Calculated properties

- diamond cubic Si, complex of a substitutional boron dopant and a substitutional sulfur dopant, charge 0, spin 1/2, about C3v symmetry, nucleus: Si with 4 Si at 2.35 to 2.38 Å, 3.79 Å from the atom with the most spin, mean of 6 alike: HSE06 (remark: probably depends on the cell's size; the isotropic part lacks core polarization) ²⁹Si isotropic hyperfine coupling constant -9.50 MHz, A_dip(²⁹Si) (A∥ = A_iso + 2A_dip) -0.97 MHz